Compound; Case; Method; Remark; log10 θ_eq of the intact molecule at 250 °C, neglecting reactions
TiN(111):NH (one NH in each N site of the next layer to grow); MoOCl4 adsorbed, 0.93 nm² surface unit cell, gas-phase pressure of 10 Pa; transition-state theory on rev-vdW-DF2//r2SCAN+rVV10; "not checked against measurements; crowded by its periodic images; the adsorbed molecule is an ion"; 0.0